First-principles data

When the (11-20) surface of BaZnSn in P63/mmc (9.3 Å film) is calculated with GAM (remark: doubtful: the gap is so narrow that the bands may be crossed or inverted), the theoretical direct gap Eg,dir is 0.162 eV.
We ran HSE06 on BeHgS₂ in No. 33 and found that its theoretical direct gap Eg,dir is 2.613 eV.
We ran r2SCAN on the (010) facet of Cs₆AlSb₃ in No. 11 (9.7 Å thick film) and found that its theoretical direct gap Eg,dir is 0.542 eV.
When the (010) facet of Pb₅SnS₆ in No. 12 (12.5 Å thick film) is calculated with HSE06, the theoretical direct gap Eg,dir is 1.540 eV.
We ran HSE06+D3 on a nanosheet of GeGaSbSe in No. 156 (1 monolayer) and found that its theoretical direct gap Eg,dir is 1.288 eV and its hole effective mass mh* harmonically averaged over directions is 0.133 m0.
We ran LDA on MgZn₂Se₂Te in No. 8 and found that its theoretical direct gap Eg,dir is 1.192 eV.
When the (11-20) surface of InAl3As4 in P3m1 (8.2 Å film) is calculated with HLE16, the theoretical direct gap Eg,dir is 2.178 eV.
When aluminium sulfide in No. 12 is calculated with PBEsol, the theoretical direct gap Eg,dir is 1.647 eV. In the lab, Al2S3 (P61) shows a band gap of 4.1 eV.
When a nanosheet of bismuth(III) telluride in No. 62 (1 monolayer) is calculated with rVV10, the theoretical direct gap Eg,dir is 1.153 eV. Measurements on bulk Bi2Te3 (R-3m) find a smallest direct gap of 0.18 eV.
We ran HSE06 on the (100) facet of mercuric selenide in No. 31 (15.8 Å thick film) and found that its theoretical direct gap Eg,dir is 0.941 eV. In the lab, bulk HgSe (F-43m) shows a band gap of 0.0 eV (zero-gap material).
When a nanosheet of PtTeCl₂ in No. 2 (thickness of 2 layers) is calculated with HSE06, the theoretical direct gap Eg,dir is 2.142 eV.
When the (110) facet of NH₄At in No. 215 (12.3 Å thick film) is calculated with HISS, the theoretical direct gap Eg,dir is 3.555 eV.